First-principles data

At the r2SCAN level, interfacial Pd in the Rh(111)/Al2O3(0001) coincidence interface (alpha polymorph of Al2O3, Al-terminated) (solute substitution for Rh at a distance of 3.2 Å from the interface plane, one solute per 0.75 nm², 3:1 surface-cell coincidence, 30° rotation, strain on Al2O3 -2.2% and -2.2%) (remark: not checked against measurements; an idealized interface, with no sites tried inside the Al2O3; the cell's two interfaces act on each other across the thin layer; the host has moments that may be an artifact) shows a solute segregation energy, referenced to a substitutional site in bulk Rh (negative values favour segregation) of 0.07 eV.

At the r2SCAN level, germanium at the coincidence-lattice interface of rhodium (111) with the nitrogen-terminated (111) face of TiN (solute at the most compressed of the Rh sites, 1.00 nm² of interface per solute, matching 16:13 surface unit cells, rotated 13.9°, TiN at -0.4% and -0.4% strain) (remark: not checked against measurements; an idealized interface, with no sites tried inside the TiN) shows a solute segregation energy, referenced to a substitutional site in bulk Rh (negative values favour segregation) of -0.03 eV.